{"formula": "Ba3YScS6", "sg": "R-3c", "xc": "r²SCAN+rVV10", "vibrational contribution to the free energy at 50 K [meV atom⁻¹]": 32, "vibrational contribution to the free energy at 100 K [meV atom⁻¹]": 28, "vibrational contribution to the free energy at 200 K [meV atom⁻¹]": 9, "vibrational contribution to the free energy at 298 K [meV atom⁻¹]": -20, "vibrational contribution to the free energy at 600 K [meV atom⁻¹]": -153, "vibrational contribution to the free energy at 1000 K [meV atom⁻¹]": -389}
{"formula": "LuNiO3", "sg": "P21/c", "xc": "r²SCAN+U", "vibrational contribution to the free energy at 50 K [meV atom⁻¹]": 64, "vibrational contribution to the free energy at 100 K [meV atom⁻¹]": 63, "vibrational contribution to the free energy at 200 K [meV atom⁻¹]": 54, "vibrational contribution to the free energy at 298 K [meV atom⁻¹]": 38, "vibrational contribution to the free energy at 600 K [meV atom⁻¹]": -48, "vibrational contribution to the free energy at 1000 K [meV atom⁻¹]": -218}
{"formula": "Cs₂HgO₂", "sg": "I4/mmm", "xc": "r²SCAN+rVV10", "vibrational contribution to the free energy at 50 K [meV atom⁻¹]": 30, "vibrational contribution to the free energy at 100 K [meV atom⁻¹]": 22, "vibrational contribution to the free energy at 200 K [meV atom⁻¹]": -7, "vibrational contribution to the free energy at 298 K [meV atom⁻¹]": -46, "vibrational contribution to the free energy at 600 K [meV atom⁻¹]": -209, "vibrational contribution to the free energy at 1000 K [meV atom⁻¹]": -482}
{"formula": "Ba₂ScGaS₅", "sg": "Cmc2₁", "xc": "r²SCAN+rVV10", "vibrational contribution to the free energy at 50 K [meV atom⁻¹]": 35, "vibrational contribution to the free energy at 100 K [meV atom⁻¹]": 31, "vibrational contribution to the free energy at 200 K [meV atom⁻¹]": 13, "vibrational contribution to the free energy at 298 K [meV atom⁻¹]": -15, "vibrational contribution to the free energy at 600 K [meV atom⁻¹]": -144, "vibrational contribution to the free energy at 1000 K [meV atom⁻¹]": -374}
{"formula": "SrPdGa₃", "sg": "Cmcm", "xc": "r2SCAN", "vibrational contribution to the free energy at 50 K [meV atom⁻¹]": 24, "vibrational contribution to the free energy at 100 K [meV atom⁻¹]": 19, "vibrational contribution to the free energy at 200 K [meV atom⁻¹]": -4, "vibrational contribution to the free energy at 298 K [meV atom⁻¹]": -39, "vibrational contribution to the free energy at 600 K [meV atom⁻¹]": -188, "vibrational contribution to the free energy at 1000 K [meV atom⁻¹]": -447}
{"formula": "PrOs₂B₂", "sg": "Fddd", "xc": "r2SCAN", "vibrational contribution to the free energy at 50 K [meV atom⁻¹]": 55, "vibrational contribution to the free energy at 100 K [meV atom⁻¹]": 52, "vibrational contribution to the free energy at 200 K [meV atom⁻¹]": 37, "vibrational contribution to the free energy at 298 K [meV atom⁻¹]": 13, "vibrational contribution to the free energy at 600 K [meV atom⁻¹]": -96, "vibrational contribution to the free energy at 1000 K [meV atom⁻¹]": -298}
{"formula": "rocksalt ScSb", "sg": "Fm3̄m", "xc": "r²SCAN+rVV10", "vibrational contribution to the free energy at 50 K [meV atom⁻¹]": 28, "vibrational contribution to the free energy at 100 K [meV atom⁻¹]": 24, "vibrational contribution to the free energy at 200 K [meV atom⁻¹]": 4, "vibrational contribution to the free energy at 298 K [meV atom⁻¹]": -27, "vibrational contribution to the free energy at 600 K [meV atom⁻¹]": -167, "vibrational contribution to the free energy at 1000 K [meV atom⁻¹]": -411}
{"formula": "CaB₂N₂H₁₀", "sg": "C2", "xc": "r²SCAN+rVV10", "vibrational contribution to the free energy at 50 K [meV atom⁻¹]": 218, "vibrational contribution to the free energy at 100 K [meV atom⁻¹]": 217, "vibrational contribution to the free energy at 200 K [meV atom⁻¹]": 212, "vibrational contribution to the free energy at 298 K [meV atom⁻¹]": 204, "vibrational contribution to the free energy at 600 K [meV atom⁻¹]": 159, "vibrational contribution to the free energy at 1000 K [meV atom⁻¹]": 65}
{"formula": "Tl₂SbF₅", "sg": "Cmcm", "xc": "r²SCAN+rVV10", "vibrational contribution to the free energy at 50 K [meV atom⁻¹]": 31, "vibrational contribution to the free energy at 100 K [meV atom⁻¹]": 24, "vibrational contribution to the free energy at 200 K [meV atom⁻¹]": -1, "vibrational contribution to the free energy at 298 K [meV atom⁻¹]": -37, "vibrational contribution to the free energy at 600 K [meV atom⁻¹]": -189, "vibrational contribution to the free energy at 1000 K [meV atom⁻¹]": -448}
{"formula": "Fe₂(PO₄)₃", "sg": "R3̄c", "xc": "r²SCAN+U", "vibrational contribution to the free energy at 50 K [meV atom⁻¹]": 80, "vibrational contribution to the free energy at 100 K [meV atom⁻¹]": 78, "vibrational contribution to the free energy at 200 K [meV atom⁻¹]": 68, "vibrational contribution to the free energy at 298 K [meV atom⁻¹]": 51, "vibrational contribution to the free energy at 600 K [meV atom⁻¹]": -34, "vibrational contribution to the free energy at 1000 K [meV atom⁻¹]": -200}
{"formula": "RbZn₄P₃", "sg": "P4/mmm", "xc": "r2SCAN", "vibrational contribution to the free energy at 50 K [meV atom⁻¹]": 30, "vibrational contribution to the free energy at 100 K [meV atom⁻¹]": 25, "vibrational contribution to the free energy at 200 K [meV atom⁻¹]": 3, "vibrational contribution to the free energy at 298 K [meV atom⁻¹]": -30, "vibrational contribution to the free energy at 600 K [meV atom⁻¹]": -172, "vibrational contribution to the free energy at 1000 K [meV atom⁻¹]": -420}
{"formula": "V4Co5As5", "sg": "I-4", "xc": "r2SCAN", "vibrational contribution to the free energy at 50 K [meV atom⁻¹]": 44, "vibrational contribution to the free energy at 100 K [meV atom⁻¹]": 43, "vibrational contribution to the free energy at 200 K [meV atom⁻¹]": 32, "vibrational contribution to the free energy at 298 K [meV atom⁻¹]": 11, "vibrational contribution to the free energy at 600 K [meV atom⁻¹]": -93, "vibrational contribution to the free energy at 1000 K [meV atom⁻¹]": -290}
{"formula": "Cu₂BeSnS₄", "sg": "I4̄2m", "xc": "r2SCAN", "vibrational contribution to the free energy at 50 K [meV atom⁻¹]": 44, "vibrational contribution to the free energy at 100 K [meV atom⁻¹]": 41, "vibrational contribution to the free energy at 200 K [meV atom⁻¹]": 26, "vibrational contribution to the free energy at 298 K [meV atom⁻¹]": 2, "vibrational contribution to the free energy at 600 K [meV atom⁻¹]": -114, "vibrational contribution to the free energy at 1000 K [meV atom⁻¹]": -324}
{"formula": "half-Heusler GdPdBi", "xc": "r²SCAN+rVV10", "vibrational contribution to the free energy at 50 K [meV atom⁻¹]": 19, "vibrational contribution to the free energy at 100 K [meV atom⁻¹]": 12, "vibrational contribution to the free energy at 200 K [meV atom⁻¹]": -16, "vibrational contribution to the free energy at 298 K [meV atom⁻¹]": -55, "vibrational contribution to the free energy at 600 K [meV atom⁻¹]": -221, "vibrational contribution to the free energy at 1000 K [meV atom⁻¹]": -501}
{"formula": "Nb7Ru6B8", "sg": "P6/m", "xc": "r2SCAN", "vibrational contribution to the free energy at 50 K [meV atom⁻¹]": 62, "vibrational contribution to the free energy at 100 K [meV atom⁻¹]": 61, "vibrational contribution to the free energy at 200 K [meV atom⁻¹]": 52, "vibrational contribution to the free energy at 298 K [meV atom⁻¹]": 36, "vibrational contribution to the free energy at 600 K [meV atom⁻¹]": -52, "vibrational contribution to the free energy at 1000 K [meV atom⁻¹]": -224}
{"formula": "KCuSe", "sg": "P6₃/mmc", "xc": "r2SCAN", "vibrational contribution to the free energy at 50 K [meV atom⁻¹]": 23, "vibrational contribution to the free energy at 100 K [meV atom⁻¹]": 17, "vibrational contribution to the free energy at 200 K [meV atom⁻¹]": -7, "vibrational contribution to the free energy at 298 K [meV atom⁻¹]": -43, "vibrational contribution to the free energy at 600 K [meV atom⁻¹]": -197, "vibrational contribution to the free energy at 1000 K [meV atom⁻¹]": -461}
{"formula": "V₄Zn₅", "sg": "I4/mmm", "xc": "r2SCAN", "vibrational contribution to the free energy at 50 K [meV atom⁻¹]": 33, "vibrational contribution to the free energy at 100 K [meV atom⁻¹]": 31, "vibrational contribution to the free energy at 200 K [meV atom⁻¹]": 14, "vibrational contribution to the free energy at 298 K [meV atom⁻¹]": -13, "vibrational contribution to the free energy at 600 K [meV atom⁻¹]": -139, "vibrational contribution to the free energy at 1000 K [meV atom⁻¹]": -365}
{"formula": "Sr₂CoSi₂O₇", "sg": "P4̄2₁m", "xc": "r²SCAN+U", "vibrational contribution to the free energy at 50 K [meV atom⁻¹]": 77, "vibrational contribution to the free energy at 100 K [meV atom⁻¹]": 75, "vibrational contribution to the free energy at 200 K [meV atom⁻¹]": 65, "vibrational contribution to the free energy at 298 K [meV atom⁻¹]": 48, "vibrational contribution to the free energy at 600 K [meV atom⁻¹]": -38, "vibrational contribution to the free energy at 1000 K [meV atom⁻¹]": -205}
{"formula": "ordered Mn₂Ga₀.₅Al₀.₅", "sg": "P1̄", "xc": "r2SCAN", "vibrational contribution to the free energy at 50 K [meV atom⁻¹]": 34, "vibrational contribution to the free energy at 100 K [meV atom⁻¹]": 31, "vibrational contribution to the free energy at 200 K [meV atom⁻¹]": 15, "vibrational contribution to the free energy at 298 K [meV atom⁻¹]": -11, "vibrational contribution to the free energy at 600 K [meV atom⁻¹]": -136, "vibrational contribution to the free energy at 1000 K [meV atom⁻¹]": -360}
{"formula": "Mn3Sn2", "sg": "Pnma", "xc": "r2SCAN", "vibrational contribution to the free energy at 50 K [meV atom⁻¹]": 27, "vibrational contribution to the free energy at 100 K [meV atom⁻¹]": 23, "vibrational contribution to the free energy at 200 K [meV atom⁻¹]": 2, "vibrational contribution to the free energy at 298 K [meV atom⁻¹]": -31, "vibrational contribution to the free energy at 600 K [meV atom⁻¹]": -173, "vibrational contribution to the free energy at 1000 K [meV atom⁻¹]": -422}
{"formula": "ZnSnP₂O₇", "sg": "P1̄", "xc": "r2SCAN", "vibrational contribution to the free energy at 50 K [meV atom⁻¹]": 86, "vibrational contribution to the free energy at 100 K [meV atom⁻¹]": 84, "vibrational contribution to the free energy at 200 K [meV atom⁻¹]": 73, "vibrational contribution to the free energy at 298 K [meV atom⁻¹]": 56, "vibrational contribution to the free energy at 600 K [meV atom⁻¹]": -28, "vibrational contribution to the free energy at 1000 K [meV atom⁻¹]": -192}
{"formula": "PdSiSe₃", "sg": "C2/m", "xc": "r²SCAN+rVV10", "vibrational contribution to the free energy at 50 K [meV atom⁻¹]": 36, "vibrational contribution to the free energy at 100 K [meV atom⁻¹]": 31, "vibrational contribution to the free energy at 200 K [meV atom⁻¹]": 12, "vibrational contribution to the free energy at 298 K [meV atom⁻¹]": -17, "vibrational contribution to the free energy at 600 K [meV atom⁻¹]": -149, "vibrational contribution to the free energy at 1000 K [meV atom⁻¹]": -383}
{"formula": "MnMoSe₄", "sg": "P6̄m2", "xc": "r²SCAN+rVV10", "vibrational contribution to the free energy at 50 K [meV atom⁻¹]": 35, "vibrational contribution to the free energy at 100 K [meV atom⁻¹]": 31, "vibrational contribution to the free energy at 200 K [meV atom⁻¹]": 14, "vibrational contribution to the free energy at 298 K [meV atom⁻¹]": -13, "vibrational contribution to the free energy at 600 K [meV atom⁻¹]": -139, "vibrational contribution to the free energy at 1000 K [meV atom⁻¹]": -365}
{"formula": "SrAg₂SnS₄", "sg": "I222", "xc": "r2SCAN", "vibrational contribution to the free energy at 50 K [meV atom⁻¹]": 28, "vibrational contribution to the free energy at 100 K [meV atom⁻¹]": 21, "vibrational contribution to the free energy at 200 K [meV atom⁻¹]": -3, "vibrational contribution to the free energy at 298 K [meV atom⁻¹]": -39, "vibrational contribution to the free energy at 600 K [meV atom⁻¹]": -191, "vibrational contribution to the free energy at 1000 K [meV atom⁻¹]": -451}
{"formula": "SrCa3Se4", "sg": "P4/mmm", "xc": "r²SCAN+rVV10", "vibrational contribution to the free energy at 50 K [meV atom⁻¹]": 26, "vibrational contribution to the free energy at 100 K [meV atom⁻¹]": 22, "vibrational contribution to the free energy at 200 K [meV atom⁻¹]": 1, "vibrational contribution to the free energy at 298 K [meV atom⁻¹]": -31, "vibrational contribution to the free energy at 600 K [meV atom⁻¹]": -173, "vibrational contribution to the free energy at 1000 K [meV atom⁻¹]": -422}
{"formula": "AuSbO4", "sg": "Cc", "xc": "r2SCAN", "vibrational contribution to the free energy at 50 K [meV atom⁻¹]": 68, "vibrational contribution to the free energy at 100 K [meV atom⁻¹]": 66, "vibrational contribution to the free energy at 200 K [meV atom⁻¹]": 57, "vibrational contribution to the free energy at 298 K [meV atom⁻¹]": 40, "vibrational contribution to the free energy at 600 K [meV atom⁻¹]": -48, "vibrational contribution to the free energy at 1000 K [meV atom⁻¹]": -218}
{"formula": "Na2BeF4", "sg": "P21/c", "xc": "r2SCAN", "vibrational contribution to the free energy at 50 K [meV atom⁻¹]": 61, "vibrational contribution to the free energy at 100 K [meV atom⁻¹]": 59, "vibrational contribution to the free energy at 200 K [meV atom⁻¹]": 47, "vibrational contribution to the free energy at 298 K [meV atom⁻¹]": 27, "vibrational contribution to the free energy at 600 K [meV atom⁻¹]": -70, "vibrational contribution to the free energy at 1000 K [meV atom⁻¹]": -256}
{"formula": "BiCu₂O₂(AsO₄)", "sg": "Pnma", "xc": "r2SCAN", "vibrational contribution to the free energy at 50 K [meV atom⁻¹]": 65, "vibrational contribution to the free energy at 100 K [meV atom⁻¹]": 62, "vibrational contribution to the free energy at 200 K [meV atom⁻¹]": 51, "vibrational contribution to the free energy at 298 K [meV atom⁻¹]": 33, "vibrational contribution to the free energy at 600 K [meV atom⁻¹]": -61, "vibrational contribution to the free energy at 1000 K [meV atom⁻¹]": -240}
{"formula": "NiO₂", "sg": "P6₃mc", "xc": "r²SCAN+U+rVV10", "vibrational contribution to the free energy at 50 K [meV atom⁻¹]": 89, "vibrational contribution to the free energy at 100 K [meV atom⁻¹]": 89, "vibrational contribution to the free energy at 200 K [meV atom⁻¹]": 84, "vibrational contribution to the free energy at 298 K [meV atom⁻¹]": 75, "vibrational contribution to the free energy at 600 K [meV atom⁻¹]": 15, "vibrational contribution to the free energy at 1000 K [meV atom⁻¹]": -117}
{"formula": "RbSc(SeO₃)₂", "sg": "P6₃mc", "xc": "r2SCAN", "vibrational contribution to the free energy at 50 K [meV atom⁻¹]": 61, "vibrational contribution to the free energy at 100 K [meV atom⁻¹]": 58, "vibrational contribution to the free energy at 200 K [meV atom⁻¹]": 44, "vibrational contribution to the free energy at 298 K [meV atom⁻¹]": 23, "vibrational contribution to the free energy at 600 K [meV atom⁻¹]": -81, "vibrational contribution to the free energy at 1000 K [meV atom⁻¹]": -274}
{"formula": "Ba(OH)₂·3H₂O", "sg": "Pnma", "xc": "r²SCAN+rVV10", "vibrational contribution to the free energy at 50 K [meV atom⁻¹]": 200, "vibrational contribution to the free energy at 100 K [meV atom⁻¹]": 199, "vibrational contribution to the free energy at 200 K [meV atom⁻¹]": 192, "vibrational contribution to the free energy at 298 K [meV atom⁻¹]": 180, "vibrational contribution to the free energy at 600 K [meV atom⁻¹]": 121, "vibrational contribution to the free energy at 1000 K [meV atom⁻¹]": 3}
{"formula": "Ba₃Rh(CN)₃", "sg": "P6₃/m", "xc": "r2SCAN", "vibrational contribution to the free energy at 50 K [meV atom⁻¹]": 72, "vibrational contribution to the free energy at 100 K [meV atom⁻¹]": 68, "vibrational contribution to the free energy at 200 K [meV atom⁻¹]": 52, "vibrational contribution to the free energy at 298 K [meV atom⁻¹]": 27, "vibrational contribution to the free energy at 600 K [meV atom⁻¹]": -86, "vibrational contribution to the free energy at 1000 K [meV atom⁻¹]": -288}